Computed values

Q: What does r2SCAN+rVV10 give for NaHoF4 in #123 (remark: 4f levels left out)?
A: The computed band gap is 7.66 eV.

Q: What does DFT-r2SCAN give for CsAgO in #63?
A: The ρ_calc is 4.74 g/cm3, the energy relative to competing phases is 34 meV/atom and the cohesive energy (E_coh) is 2.96 eV atom⁻¹.
Measurements on CsAgO (KAgO type, I-4) find a density of 5.1 g/cm³ (directly measured density).

Task: estimate the DD-r2SCANH with spin-orbit coupling result for BaY2F8 in #12.
Answer: DD-r²SCANH Eg(min. direct) − Eg(fundamental) 0.07 eV

Task: estimate the DFT-PBE result for CsMn2SnO6 in #6.
Answer: ρ_calc 4.36 g/cm3, energy relative to competing phases 42 meV/atom and cohesive energy (E_coh) 4.71 eV atom⁻¹